Dy3MnAlS7 (P63): calculated and measured properties

Lattice constant c: experiment: 6.12 Å | calculated: GGA-PBE 6.158 Å
Lattice constant a: experiment: 9.61 Å | calculated: GGA-PBE 9.5 Å